First-principles data

We ran r²SCAN on hexagonal Ru₂SrO₆ [P6₃/mcm] and found that its mean onsite force constant of the strontium atoms is 92 N/m, its mean onsite force constant of the ruthenium atoms is 537 N/m and its mean onsite force constant of the oxygen atoms is 205 N/m.